crystal, space group, case, method, result, lab value
LaB3O6, C2/c, (001) surface, r²SCAN, ionization energy 6.53 eV, -
Be2PN3, Cc, -, TASK, computed excess of the least direct gap over the band gap in TASK 0.00 eV, -
GeS2, I-42d, substitutional Ga on the Ge site, "r2SCAN, against HSE06's band edges", "defect's acceptor level, above the valence-band top 2.21 eV; defect's deepest level, from the nearer band edge 1.85 eV", -
Co2Ni, P-3m1, -, r²SCAN, volume 10.6 Å³/atom, -
Ag4Au4In, C2/m, -, r²SCAN, shear modulus 24 GPa; Young's modulus 68 GPa, -
Mg3C4H4Cl6, P-1, -, HSE, computed least direct gap 3.26 eV, -
Hf2Zr3Nb3N8, Im-3m, "neutral N monovacancy, N-rich conditions", r²SCAN, defect formation energy 0.50 eV, -
SrTh13RuS13, P4/mmm, -, r²SCAN, energy of formation -1.94 eV/atom, -
Cr8Mn, I4/mmm, -, GGA-PBEsol, bulk modulus 249 GPa, -
m-Li2ZrO3, -, -, HSE, energy of formation -2.84 eV/atom, formation enthalpy = -1760.2 kJ/mol (298.15 K)
Y4Ir3, I4/mmm, -, r²SCAN, volume 22.5 Å³/atom, -
LiBC, P63/mmc, -, "RPA on RPBE's orbitals, for r2SCAN's lowest face", surface energy by the RPA 1.46 J/m², -
SnGeTeS (0001), P63mc, -, r²SCAN, surface energy 0.06 J/m2, -
RbCa5Ta2Nb4O19, Pmc21, -, r²SCAN, mean surface energy of the equilibrium shape 0.54 J/m²; share of the equilibrium shape on its main form of face 70 %; flatness of the equilibrium shape 4.12; elongation of the equilibrium shape 1.05; formation energy of a 5 nm particle -3.017 eV per atom, -
Cs2Mg2(SO4)3, P213, -, r²SCAN, bulk modulus 61 GPa, -
ScTe3, P21/m, -, r2SCAN+D4, bulk modulus 25 GPa, -
Sc3Hf11C13, R-3m, -, GGA-PBEsol, shear modulus 163 GPa; Young's modulus 390 GPa, -
ScTiTaOs4Al (211), P4/mmm, -, GGA-PBEsol, surface energy 3.15 J/m2, -
Cr2SbO6 (100), P42/mnm, -, r²SCAN, work function 6.73 eV, -
BiSe, Cmcm, -, r2SCAN+rVV10, energy of formation -0.19 eV/atom, "BiSe (P-3m1): formation enthalpy = -44 kJ/mol, or -0.228 eV/atom (298.15 K, solution calorimetry)"
Pd9Zn3B, P21/c, -, r²SCAN, energy of formation -0.38 eV/atom, -
NaCa2Zn2Ga9, Immm, -, r²SCAN, energy of formation -0.31 eV/atom, -
matlockite-type BiOCl, -, -, r²SCAN, energy of formation -1.42 eV/atom, "formation enthalpy = -366.9 kJ/mol, or -1.268 eV/atom (298.15 K)"
WReCo2B2, Pmn21, "neutral Co monovacancy, Co-rich conditions", r²SCAN, defect formation energy 1.47 eV, -